DFT results

According to hybrid DFT (HSE06), a neutral In vacancy in Ca4Au5In [P4/mmm] (40-atom cell) has a DOS within ~0.4 eV of EF of 0.462 states/eV per atom.